r2SCAN+rVV10 predicts that the etch step CH3F(g) → CH3 (on 1 As) + F (on 1 In) (CH3F breaking its C-F bond) on InAs(110) (clean surface) (cell area 1.57 nm²) (remark: charges from the smooth valence density) has a q<sub>Bader</sub>(reacting In) at the TS of 0.97 e, a q<sub>Bader</sub>(reacting C) at the TS of 0.06 e and a q<sub>Bader</sub>(reacting F) at the TS of -0.66 e.
DFT-HSE06 gives Li on In's site in InAl3As4 in P-43m (an ordered alloy, with the pure elements as reservoirs) (remark: not converged with the cell's size; not checked against measurements) a formation energy at the VBM for charge state -1 of 2.31 eV.
RPBE//rev-vdW-DF2 gives SiHCl2 adsorbed on Si-terminated PtSi(011) (axes b < a < c) precovered with 3.8 CH3 per nm² (1.58 nm² cell) (remark: the same calculation in rev-vdW-DF2 missed its lab check on clean surfaces) a formation energy E<sub>f</sub> with respect to gaseous HCl, SiH<sub>4</sub> and H<sub>2</sub> of -1.78 eV and an adsorption energy relative to that on the clean surface (positive = destabilized) of 0.14 eV.
binary-encounter-Bethe (BEB) theory on G0W0 levels//ωB97X-D3(BJ) predicts that gaseous ClF5 (name: chlorine pentafluoride) (remark: not checked against measurements) has an electron kinetic energy at the ionisation cross-section peak (E<sub>peak</sub>) of 117 eV.
DD-r2SCAN gives a missing O atom in zircon (ZrSiO<sub>4</sub>) (μ<sub>tot</sub>(q = 0) = 0 μB, μ<sub>tot</sub>(q = -1) = 1 μB) (remark: from an extrapolated curve; such barriers missed their lab check, and real ones can be far lower) an E<sub>b</sub>,n (classical, CC diagram, q = 0 before capture) of 0.03 eV.
ωB97M-V with measured sublimation enthalpies gives the reaction Cu(P(CH3)3)Cp(g) + 1/2 O2(g) + NH3(g) → Cu(s) + CpH(g) + P(CH3)3(g) + 1/2 N2(g) + H2O(g) (remark: this method missed its lab check) a ΔH<sub>r</sub> at 298 K of -2.14 eV.
r2SCAN+rVV10 gives strontium- and tungsten-codoped HfO<sub>2</sub>, space group Pbcn (No. 60), cation-site fractions 3.12% Sr and 3.12% W (zero pressure, one Hf<sub>30</sub>SrWO<sub>64</sub> SQS) (remark: not checked against measurements) a shortest edge length of the pseudo-cubic unit cell of 4.927 Å, an intermediate pseudocubic lattice parameter of 5.200 Å and a max(a<sub>pc</sub>, b<sub>pc</sub>, c<sub>pc</sub>) of 5.688 Å.
HSE06 on r2SCAN geometries predicts that a Ga atom (bonded to 4 O; 3.43 Å from the defect) (the higher in coupling of 2 such) at an O vacancy with one H 2.4 Å away (charge -1; as H on metal; the missing O was bonded to 4 Ga; the metals nearest to the vacant site are Ga at 1.2 Å, Ga at 1.5 Å, Ga at 3.2 Å, Ga at 3.4 Å and Ga at 3.4 Å) in amorphous Ga2O3 (remark: such values missed their lab check; a learned potential made the glass; metals trap two of the electrons) has a C_Q(⁷¹Ga) of 10.0 MHz.
r2SCAN ΔSCF on r2SCAN+rVV10 geometries predicts that an O atom (in OH; bonded to H, and to Si of the surface) of reacted H2O2 (split into OH (on Ge and Si) and OH (on Si)) on buckled-dimer Si<sub>0.5</sub>Ge<sub>0.5</sub>(100)p(2×2) surface without adsorbates (0.82 nm⁻² coverage) (remark: one random arrangement of the alloy; other products may be lower) has an O 1s binding energy (referenced to the vacuum level of the adsorbate-free surface, calibrated to one measured line) of 537.15 eV.
r2SCAN+rVV10 predicts that the band of the Ga-O stretch of O bonded to Ga and W (one mode per cell) at the reacting site after the step O-H* + WF6 → O-WF5* + HF on amorphous InGaZnO<sub>4</sub> surface carrying 6.9 × 10¹⁴ OH/cm² (1.2 nm² surface cell) (remark: not checked against measurements; one small patch, and a learned potential made the glass; the product may have lower forms; less sure, as it couples to atoms that were held) has an infrared intensity per cell for polarization perpendicular to the surface of 7.2 km/mol.
harmonic transition-state theory on RPBE//rev-vdW-DF2 predicts that CNH<sub>2</sub>* dissociation into NH<sub>2</sub>* and C* on the Si-terminated Mo<sub>5</sub>Si<sub>3</sub>(110) surface has a log₁₀ of the forward rate constant k<sub>f</sub> (s⁻¹) at 200 °C of -7.9, a log₁₀ of the forward rate constant k<sub>f</sub> (s⁻¹) at 300 °C of -4.3, a log₁₀ of the forward rate constant k<sub>f</sub> (s⁻¹) at 400 °C of -1.7 and a common logarithm of the rate constant of the back reaction in s⁻¹ per site, at 300 °C and unit coverages of -1.8.
r2SCAN+rVV10 gives cubic (zinc blende) Al<sub>0.75</sub>Sc<sub>0.25</sub>N with 4.17% cation substitution by Si and 4.17% anion substitution by C (zero pressure, one Al<sub>34</sub>Sc<sub>12</sub>Si<sub>2</sub>C<sub>2</sub>N<sub>46</sub> SQS) (remark: not checked against measurements) an energy referenced to the wurtzite polymorph of 95.0 meV per formula unit.
RPBE predicts that Mg5/Al(111) (unreacted with the surface) (remark: the same calculation in r2SCAN+rVV10 missed its lab check) has an energy of the heaped or upright form relative to the flat-lying form of 0.30 eV.
r2SCAN ΔSCF on r2SCAN+rVV10 geometries predicts that a Si atom (bonded to 3 C and N) of intact adsorbed SiMe3(NMe2) on AlN(0001) with 75% F coverage relative to the top-layer Al sites (1.00 nm⁻² coverage) (remark: its lab check passed, but had no case like this; the slab has an unscreened polarization field; the slab's own field lowers the top's lines by roughly 0.55 eV against the substrate's; a bond of the surface opens) has a Si 2p3/2 binding energy (referenced to the vacuum level of the adsorbate-free surface, calibrated to one measured line) of 106.84 eV.
rev-vdW-DF2 predicts that the band of the antisymmetric Si-C stretch of CH3 bonded to Si (mixed with the rock of CH3 bonded to Si; one mode per cell) at the reacting site after the step Si-H* + SiMe3Cl → Si-SiMe3* + HCl on Si(100)-(2×1), with one H on each dimer atom (1.2 nm² cell) (remark: not checked against measurements; the product may have lower forms) has an infrared intensity per cell for polarization perpendicular to the surface of 0.0 km/mol.
DFT-r2SCAN gives an In atom (bonded to 6 O; 2.56 Å from the defect) at interstitial H (charge +1; as a hydroxyl; nearest metals In at 2.6 Å, In at 2.7 Å, In at 2.8 Å, In at 2.9 Å and In at 2.9 Å) in amorphous In<sub>2</sub>O<sub>3</sub> (remark: not checked against measurements; a learned potential made the glass; without the cell's charged background, about 0.2 eV higher per unit of positive charge; with the core hole its sign may differ) an In 1s binding energy shift without final-state effects, relative to the In average in the defect-free film of 0.21 eV and a change in the atom's initial-state In 1s binding energy on introducing the defect of -0.04 eV.
ωB97M-V//ωB97X-D3(BJ) predicts that the gas-phase protolysis AlH(CH3)2 + H2 → AlH2(CH3) + CH4 has a κ<sub>Eckart</sub> (highest TS, 100 °C) of 4.9, a κ<sub>Eckart</sub> (highest TS, 200 °C) of 2.4, a κ<sub>Eckart</sub> (highest TS, 300 °C) of 1.8 and a κ<sub>Eckart</sub> (highest TS, 400 °C) of 1.5.
DFT-HSE06 gives the C-F pair (C<sub>O</sub>–F<sub>O</sub>) in alpha-Al<sub>2</sub>O<sub>3</sub> in R-3c (charge 0, spin 1/2, about C1 symmetry, nucleus: Al with 5 O at 1.88 to 2.06 Å and 1 C at 1.90 Å, 1.9 Å from the atom with the most spin) a ²⁷Al quadrupolar coupling constant of -14.3 MHz, an asymmetry parameter η of 0.17, a net spin within the atom's Voronoi cell of 0.022 electrons, a s contribution to the site's PAW-sphere spin magnetisation of 0.001 electrons, a PAW-sphere p spin population of the atom of 0.004 electrons and a d-projected spin magnetization within the atom's PAW sphere of 0.006 electrons.
r2SCAN+rVV10 gives the band of the skeletal bend at Si bonded to three C and three W (mixed with the W-C stretch of CH3 bonded to Si and W; symmetric W-Si stretch of Si bonded to three C and three W; one mode per cell) at the reacting site after the step SiMe3(NMe2) → SiMe3* + NMe2* on bare W(110) (1.1 nm² cell) (remark: the product may have lower forms) a contrib. of named motion to band of 31 %.
ωB97M-V/SMD//B3LYP-D4 predicts that the second transition state in the aqueous cleavage of the Si-O bond of Si(OH)F2-OSiH3 (a cluster model of SiO2) by H3PO4 (6 further explicit waters, etchant at 1 mol/L, associative path; at this point: H transfer) has a bond order (Wiberg) of the Si–O linkage to the departing fragment of 0.43, a charge of the central Si in Knizia's intrinsic atomic orbital scheme of 1.98 e and an IAO atomic charge on the departing O atom of -0.90 e.
ωB97M-V/SMD//B3LYP-D4 with no outer waters predicts that the conversion of [NbO(C<sub>6</sub>H<sub>5</sub>O<sub>2</sub>)(OH)<sub>2</sub>(H<sub>2</sub>O)] to [Nb(C<sub>6</sub>H<sub>4</sub>O<sub>2</sub>)(C<sub>6</sub>H<sub>5</sub>O<sub>2</sub>)(OH)<sub>2</sub>(H<sub>2</sub>O)] in water with uptake of C<sub>6</sub>H<sub>6</sub>O<sub>2</sub> and release of H<sub>2</sub>O (ligand, in any protonation state: catecholate) (remark: not checked against measurements, and ωB97M-V/SMD's mean absolute error on binding constants is 9.3 log units) has a log10(K<sub>eq</sub>) at T = 25 °C of 1.1 and a standard Gibbs free energy of reaction at 25 °C of -6.1 kJ/mol.
ωB97M-V/SMD//B3LYP-D4 predicts that the aqueous cleavage of the Zr-O bond of Zr(OSiH3)2(OH)-OSiH3 (a cluster model of a silicate of Zr) by H2O2 (keeping its O-O bond) (3 further explicit waters, etchant at 1 mol/L, a path on which the metal first binds the new group) (remark: this method missed its lab check; includes the metal's uptake of water; the metal may hold too few waters; forms with a further bridge, which can be much lower, were left out) has a Gibbs free energy of association of the separated reactants into the reactant complex at 25 °C of -26.1 kJ/mol, a ΔG<sub>TS1</sub> relative to the sum of the isolated reactants (Zr–O bond making, T = 25 °C) of 4.1 kJ/mol, a ΔG for forming the first intermediate, with the bond unbroken and a new non-water ligand on the metal, from the separate reactants at 25 °C of -18.7 kJ/mol, a ΔG‡ of TS2 (2 H transfers) measured from the separated reactants at 25 °C of 6.2 kJ/mol, a relative Gibbs energy ΔG of INT2 (bond uncleaved, incoming non-water group bound to the metal, 25 °C, separated reactants as zero) of -18.2 kJ/mol and a relative free energy of TS3 (2 H transfers, 25 °C, isolated reactants = 0) of -10.0 kJ/mol.
HISS gives an As dangling bond (backed by three Ga) near the interface of HfO2 on GaAs(110) (1.2 Å into the GaAs from interface 2, the lower (110) face of GaAs against HfO2, total charge 0, reaction: As• + H2 → As-H + H) (remark: one path at one site in one model; the dangling bond's spin starts on another atom; not checked against measurements) a ΔE of reaction, isolated reactants to isolated products of 1.45 eV.
r2SCAN+rVV10 on rescaled r2SCAN geometries gives interstitial P in TiAlN2 in I41/amd (P takes a site of N and pushes that atom out, under 1 bar of P2, if no compound forms) (remark: not checked against measurements; the small cell strains the interstitial, raising its energy) a log₁₀ c<sub>eq</sub> (dissolved P atoms per host atom, T = 100 °C) of -94.7, a log₁₀ c<sub>eq</sub> (dissolved P atoms per host atom, T = 400 °C) of -54.7 and a log₁₀ c<sub>eq</sub> (dissolved P atoms per host atom, T = 800 °C) of -36.1.
DFT-PBEsol gives Hf diffusion along the coincidence interface of Ru(0001) with Ti-terminated TiN(111) (matched at 16:13 surface cells, rotated by 13.9°, TiN strained by 0.3% and 0.3%) (remark: the same calculation in r2SCAN missed its lab check; an idealized interface) a ΔE<sub>seg</sub> (reference: most stable solute site in bulk Ru, negative = segregation favored) of -0.29 eV.
DFT-r2SCAN predicts that vacancy-assisted Ge migration in V<sub>2</sub>AlC in P6<sub>3</sub>/mmc (substitutional on the Al site, paired with V_Al) has a Ge magnetic moment in the lowest-energy configuration of 0 Bohr magnetons, a defect-induced volume change upon relaxation, lowest-energy state of -2.5 Å3, a nearest germanium-vanadium separation in the lowest-energy state of 2.64 Å and a nearest germanium-aluminum separation in the lowest-energy state of 2.83 Å.
r2SCAN+rVV10 gives an MFM capacitor at V = 0 (film: Pca21 Hf<sub>0.5</sub>Zr<sub>0.5</sub>O<sub>2</sub> (001), both electrodes: RuO<sub>2</sub> (100) with O termination) (8 cation planes thick, ordered alloy, rutile RuO2 strained to fit the film, abrupt single-domain model, polarization counted from cubic fluorite, with 1/2 O removed and 1/2 N added for each outermost cation at its top interface, polarized away from the top interface) (remark: not checked against measurements; an electrode reconstructed) a normal component of the zero-field polarization for the geometry of the film's central layers, measured from centrosymmetric cubic fluorite of 44.0 μC cm⁻² and an out-of-plane strain at the film centre with respect to bulk constrained to the same in-plane lattice of 0.3 %.
CCSD(T)//ωB97X-D3(BJ) predicts that the vapor-phase protonolysis of Al(CH<sub>3</sub>CH(CH<sub>3</sub>)O)(CH<sub>3</sub>)<sub>2</sub> with PH<sub>3</sub>, yielding Al(CH<sub>3</sub>CH(CH<sub>3</sub>)O)(CH<sub>3</sub>)(PH<sub>2</sub>) + CH<sub>4</sub> has a Δ<sub>r</sub>H(298 K) of -48.6 kJ/mol.
ωB97M-V//ωB97X-D3(BJ) predicts that the gas-phase dissociation ScPhCl2⁻ (rearranged) → ScCl2⁻ + Ph (remark: not checked against measurements) has a dissociation energy at 0 K of 3.40 eV.
r2SCAN-D4/SMD//B3LYP-D4 gives the reaction Ge(GeH<sub>3</sub>)(OH)<sub>2</sub>-GeH<sub>3</sub> + OH⁻ (Ge-Ge cleavage, aqueous, Ge cluster model) (no explicit water beyond the model, etchant concentration 1 mol·L⁻¹, associative mechanism) (remark: this method missed its lab check; with so few waters the separated reactants lie too high, so the etchant seems too reactive) a relative Gibbs energy of the post-reaction complex (25 °C, separated reactants as zero) of -36.6 kJ/mol.
B2GP-PLYP-D3(BJ)//ωB97X-D3(BJ) predicts that the gas-phase ion-pair formation e⁻ + Te(NHMe)(NEtMe) → Te(NHMe)⁻ + NEtMe⁺ (rearranged) + e⁻ (remark: not checked against measurements) has a thermodynamic energy threshold E<sub>thr</sub> at 0 K of 5.46 eV.
harmonic transition-state theory on optB88-vdW//rev-vdW-DF2 predicts that dissociation of surface-bound cyclo[C(CH<sub>2</sub>CH<sub>3</sub>)CH<sub>2</sub>CH<sub>2</sub>CH<sub>2</sub>CH<sub>2</sub>] into cyclo[C(CH<sub>2</sub>CH<sub>3</sub>)CH<sub>2</sub>CH<sub>2</sub>CH<sub>2</sub>CH]* and H* on NiAl(100) terminated by Al (remark: the same calculation in rev-vdW-DF2 missed its lab check on barriers) has a log₁₀ of the forward rate constant k<sub>f</sub> (s⁻¹) at 200 °C of 4.3, a log₁₀ of the forward rate constant k<sub>f</sub> (s⁻¹) at 300 °C of 6.0, a log₁₀ of the forward rate constant k<sub>f</sub> (s⁻¹) at 400 °C of 7.2 and a common logarithm of the rate constant of the back reaction in s⁻¹ per site, at 300 °C and unit coverages of -0.7.